Calculated properties

crystal & symmetry & theory & remark & E$_{onset}$ (direct absorption, α = 1/μm) [eV] & calculated excess of the optical onset over the energy gap [eV] & E$_{onset}$ (direct absorption, α = 10/μm) [eV] & absorption coefficient at 589 nm from direct transitions [per μm] & maximum theoretical PV efficiency for a 0.5-micrometer-thick absorber (direct absorption only) [%] \\
\hline
CsRbSiTeS$_2$ & #12 & r2SCAN+rVV10 shifted to the HSE06 gap & - & 3.36 & 0.44 & 4.09 & 0.00 & 1.8 \\
PtO2 & R-3m & r2SCAN+rVV10 shifted to the HSE06 gap & - & 3.65 & 0.60 & 3.82 & 0.00 & 0.6 \\
C$_{15}$H$_{11}$NOS$_2$ & #2 & r2SCAN+rVV10 shifted to the HSE06 gap & - & 3.06 & 0.01 & 3.28 & 0.00 & 3.9 \\
C18H17FN2O & P-1 & r2SCAN+rVV10 shifted to the HSE06 gap & - & 3.61 & 0.12 & 3.73 & 0.00 & 0.9 \\
Na3FeS3 & P21/c & r2SCAN shifted to the HSE06 gap & - & 2.86 & 0.04 & 3.00 & 0.00 & 6.2 \\
Rb$_2$KCuO$_2$ & #58 & r2SCAN shifted to the HSE06 gap & - & 3.44 & 0.65 & 4.59 & 0.00 & 1.6 \\
CsRbAt2O6 & Pm & r2SCAN shifted to the HSE06 gap & - & 2.87 & 0.07 & 3.54 & 0.00 & 6.1 \\
InIBr$_4$ & #15 & r2SCAN+rVV10 shifted to the HSE06 gap & - & 3.18 & 0.21 & 3.30 & 0.00 & 2.7 \\
NaTl$_2$InCl$_6$ & #87 & r2SCAN+rVV10 shifted to the HSE06 gap & - & 4.96 & 0.47 & 5.53 & 0.00 & 0.0 \\
Pb3V2O8 & P21/c & r2SCAN shifted to the HSE06 gap & - & 4.18 & 0.03 & 4.31 & 0.00 & 0.0 \\
CaInPuCl$_6$ & #163 & r2SCAN+rVV10 shifted to the HSE06 gap & - & 3.46 & 0.27 & 5.66 & 0.00 & 0.7 \\
Na$_3$LiCuTeO$_6$ & #5 & r2SCAN shifted to the HSE06 gap & - & 3.92 & 0.09 & 5.63 & 0.00 & 0.1 \\
GdSbBr6 & C2 & r2SCAN+rVV10 shifted to the HSE06 gap & - & 3.94 & 0.20 & 4.53 & 0.00 & 0.1 \\
SiO2 & C2221 & r2SCAN shifted to the HSE06 gap & - & 9.20 & 1.71 & 9.56 & 0.00 & 0.0 \\
CsSmTiS$_4$ & #11 & r2SCAN+rVV10 shifted to the HSE06 gap & 4f levels left out & 3.26 & 0.15 & 3.44 & 0.00 & 2.5 \\
alpha-calcium chromite & - & r2SCAN+U shifted to the HSE06 gap & - & 4.81 & 0.09 & 5.13 & 0.00 & 0.0 \\
C14H17ClN2OS2 & P-1 & r2SCAN+rVV10 shifted to the HSE06 gap & - & 4.06 & 0.06 & 4.53 & 0.00 & 0.0 \\
BaCdP$_2$O$_7$ (barium cadmium pyrophosphate) & #2 & r2SCAN shifted to the HSE06 gap & - & 6.47 & 0.77 & 7.27 & 0.00 & 0.0 \\
ordered Cs$_{0.4}$Rb$_{0.6}$F & #12 & r2SCAN shifted to the HSE06 gap & - & 7.36 & 0.19 & 8.80 & 0.00 & 0.0 \\
Gd2O2(SeO4) & I-42m & r2SCAN shifted to the HSE06 gap & - & 5.78 & 0.22 & 6.27 & 0.00 & 0.0 \\
CsHBr$_2$ & #140 & r2SCAN+rVV10 shifted to the HSE06 gap & - & 5.86 & 0.03 & 6.47 & 0.00 & 0.0 \\
MnSn2F6 & C2/c & r2SCAN+U shifted to the HSE06 gap & - & 4.79 & 0.68 & 5.43 & 0.00 & 0.0 \\
MnFe3(PO4)4 & Pc & r2SCAN+U shifted to the HSE06 gap & - & 3.41 & 0.02 & 4.29 & 0.00 & 1.1 \\
NaCaB5O6(OH)6·5H2O & P-1 & r2SCAN+rVV10 shifted to the HSE06 gap & - & 7.79 & 0.61 & 9.01 & 0.00 & 0.0 \\
AuV3O9 & C2/c & r2SCAN shifted to the HSE06 gap & - & 3.25 & 0.32 & 3.53 & 0.00 & 2.4 \\
C8H7CoNO5 & P-1 & r2SCAN+rVV10 shifted to the HSE06 gap & - & 3.60 & 0.03 & 4.21 & 0.00 & 0.4 \\
Na$_2$TbAcSe$_4$ & #10 & r2SCAN+rVV10 shifted to the HSE06 gap & 4f levels left out & 3.31 & 0.51 & 3.51 & 0.00 & 2.1 \\
Na$_2$MnGeBr$_6$ & #146 & r2SCAN+U+rVV10 shifted to the HSE06 gap & - & 3.81 & 0.18 & 4.02 & 0.00 & 0.3 \\
C$_{10}$H$_{11}$BrO$_2$ & #4 & r2SCAN+rVV10 shifted to the HSE06 gap & - & 4.27 & 0.14 & 4.35 & 0.00 & 0.0 \\
ThI2Br2 & C2/m & r2SCAN+rVV10 shifted to the HSE06 gap & - & 3.96 & 0.30 & 4.13 & 0.00 & 0.1 \\
C5H3ClN2O2 & P21/c & r2SCAN+rVV10 shifted to the HSE06 gap & - & 3.63 & 0.00 & 3.86 & 0.00 & 0.8 \\
PmGdV$_2$O$_8$ & #119 & r2SCAN shifted to the HSE06 gap & 4f levels left out & 4.80 & 0.31 & 5.21 & 0.00 & 0.0 \\